First-principles data

[r²SCAN+rVV10 shifted to the HSE06 gap] ordered Cs₀.₃₇₅Rb₀.₅K₀.₁₂₅Cl (No. 166): long-wavelength refractive index = 1.56, high-frequency dielectric constant = 2.43, refractive index at 589 nm = 1.57, long-wavelength birefringence = 0.000, birefringence at 589 nm = 0.000, Vd = 50